DFT results

When the reaction Ti* + NbF5(g) → [1 Nb in Ti's place, with 1 F adsorbed]* + TiF4(g) at a top Ti atom (originally bonded to 5 O) on clean (101) surface of anatase TiO2 (periodic surface cell, 1.55 nm² in area) is calculated with HSE06-D3(BJ)//r2SCAN+rVV10 (remark: not checked against measurements), the conversion-step reaction energy (negative = exothermic) is -0.84 eV. When an O atom (bonded to 1 In and 3 Zn at 2.01 to 2.17 Å) in amorphous In-Ga-Zn oxide (In:Ga:Zn = 5:1:6) (defect-free, quenched sample 1) is calculated with LAK on r2SCAN geometries (remark: such values missed their lab check; a learned potential made the glass), the ¹⁷O NMR quadrupolar coupling parameter C_Q is 1.96 MHz. When F-doped amorphous Ga-Zn-O (one F_O, Ga:Zn = 1:1) (O site originally coordinated by two Ga at 1.92 and 1.96 Å and two Zn at 2.00 and 2.21 Å) is calculated with r2SCAN meta-GGA (remark: a learned potential made the glass; not checked against measurements; one site in one model; the ion has left its site, so it's more like an interstitial near a neutral vacancy), the Ec − ε(1-/1+) is -0.69 eV. When an O atom (neighbours Ga at 1.86 Å (which has 5 O), Zn at 1.94 Å (4 O), In at 2.13 Å (5 O); 2.62 Å from the defect) at an O vacancy (charge 0; the missing O was bonded to 2 Ga and 1 Zn; nearest metals Zn at 1.6 Å, Ga at 1.8 Å, Ga at 1.8 Å, Zn at 3.2 Å and In at 3.4 Å) in amorphous InGaZnO4 quenched at 270 K/ps is calculated with LAK with a full core hole on r2SCAN geometries (remark: such values missed their lab check; a learned potential made the glass), the O K-edge onset energy relative to that of the same atom in the defect-free cell is -0.45 eV and the O K-edge absorption centroid shift relative to the same atom without the defect is -0.19 eV.